Simulation summary

PBEsol on r2SCAN+rVV10 geometries run on free-standing (010) slab of polar orthorhombic (Pca21) ZrO2 with 6 cation layers, gadolinium substituted for zirconium in the outermost cation layer, 2 Gd and 1 oxygen vacancy per 54 Å² (2×1) cell, bare surfaces, polar axis along c (remark: the same calculation in r2SCAN+rVV10 missed its lab check; the doped film is only metastable with the dopants in the middle; includes a rearrangement of a face with the dopants in the middle) finished: E_seg vs. mid-film position (negative = favourable) = 0.186 eV per Gd